clean Ru(0001), N atom (bonded to 3 C and Al) of intact adsorbed AlH3(NMe3), coverage = 0.99/nm2 by PBEsol ΔSCF on r2SCAN+rVV10 geometries (remark: its lab check passed, but had no case like this; the hole is probably overscreened in this small cell) => N 1s core-level binding energy relative to EF (calibrated against one experimental peak) 402.22 eV
fluorinated (-111) facet of m-HfO2 (θ_F = 18.3 nm⁻²), N atom (bonded to 2 C and Hf; one of 2 alike) of intact adsorbed HfCp(NMe2)3, coverage = 0.76/nm2 by PBEsol ΔSCF on r2SCAN+rVV10 geometries (remark: its lab check passed, but had no case like this; the surface is metastable, as it has a lower form; a bond of the surface opens) => EB(N 1s) (adsorbate-free surface E_vac = 0, calibrated to one experimental line) 404.31 eV
amorphous Al2O3 with 7.2 OH groups/nm², N atom (in a molecule with no bond to the surface; bonded to 2 C and Si; accepting an H bond from O) of intact adsorbed SiMe3(NEt2), coverage = 0.90/nm2 by PBEsol ΔSCF on r2SCAN+rVV10 geometries (remark: its lab check passed, but had no case like this; one small patch, and a learned potential made the glass; the surface is metastable, as it has a lower form) => EB(N 1s) (adsorbate-free surface E_vac = 0, calibrated to one experimental line) 403.69 eV
β-Si3N4(10-10) with 4.5 NH2 and 4.5 NH per nm², surface N atom (bonded to 2 H and Si, and to Hf of the adsorbate; donating an H bond to N; level with the adsorbate-free surface's top heavy atom; one of 2 alike) beside intact adsorbed Hf(NMe2)4, coverage 0.76 per nm² by HSE06 ΔSCF on r2SCAN+rVV10 geometries (remark: its lab check passed, but had no case like this) => EB(N 1s) (adsorbate-free surface E_vac = 0, calibrated to one experimental line) 402.37 eV, ΔBE(N 1s) vs. the substrate peak 0.96 eV
bare zinc-blende ZnS(110), N atom (bonded to 2 H and C, and to Zn of the surface; donating an H bond to S) of intact adsorbed aniline, coverage = 0.82/nm2 by HSE06 ΔSCF on r2SCAN+rVV10 geometries (remark: its lab check passed, but had no case like this) => EB(N 1s) (adsorbate-free surface E_vac = 0, calibrated to one experimental line) 405.67 eV
(111) face of TiN with NH filling all positions of the missing next nitrogen layer, surface N atom (bonded to 3 Ti, and to Al of the adsorbate; level with the adsorbate-free surface's top heavy atom) beside the adsorbed product of the step N-H* + AlMe2(OiPr) → N-AlMe(OiPr)* + CH4, coverage = 1.08/nm2 by PBEsol ΔSCF on r2SCAN+rVV10 geometries (remark: its lab check passed, but had no case like this; an idealized termination; the product may have lower forms) => N 1s core-level binding energy relative to EF (calibrated against one experimental peak) 396.11 eV, ΔBE(N 1s) vs. the substrate peak -1.33 eV
adsorbate-free cubic-phase TaN(100) with structural distortion, N atom (bonded to 2 C and Si, and to Ta of the surface; one of 2 alike) of intact adsorbed SiH(NMe2)3, coverage = 0.65/nm2 by PBEsol ΔSCF on r2SCAN+rVV10 geometries (remark: its lab check passed, but had no case like this; the thin slab distorts; the surface is metastable, as it has a lower form; the slab is probably too thin, so it may be 0.4 eV off; the hole is probably overscreened in this small cell) => N 1s core-level binding energy relative to EF (calibrated against one experimental peak) 399.56 eV, ΔBE(N 1s) vs. the substrate peak 0.92 eV
bare Rh(111), N atom (in a molecule with no bond to the surface; bonded to 2 C and Si) of intact adsorbed SiH3(NiPr2), coverage 1.01 per nm² by RPBE ΔSCF on r2SCAN+rVV10 geometries (remark: its lab check passed, but had no case like this; at best metastable, as a reacted form is lower; the hole is probably overscreened in this small cell) => N 1s core-level binding energy relative to EF (calibrated against one experimental peak) 397.92 eV
clean Cu(111), N atom (bonded to 2 C and Zr; N-C 1.45 Å, N-Zr 2.08 Å) of intact adsorbed Zr(NMe2)4, coverage = 0.67/nm2 by r2SCAN ΔSCF on r2SCAN+rVV10 geometries (remark: its lab check passed, but had no case like this; the hole is probably overscreened in this small cell; a charge-transfer final state, so the main line may lie higher) => N 1s core-level binding energy relative to EF (calibrated against one experimental peak) 397.97 eV
pristine InAs(110), N atom (in H3N2; bonded to 2 H and N, and to In of the surface) of the adsorbed product of the step N2H4 → NHNH2* + H* (N2H4 dissociates at a bond to H), coverage = 0.64/nm2 by PBEsol ΔSCF on r2SCAN+rVV10 geometries (remark: its lab check passed, but had no case like this; the product may have lower forms) => EB(N 1s) (adsorbate-free surface E_vac = 0, calibrated to one experimental line) 404.79 eV